Calculated properties

Ga3B5N5As3 (P3m1)
functional: r²SCAN+rVV10
E_f: 0.14 eV per atom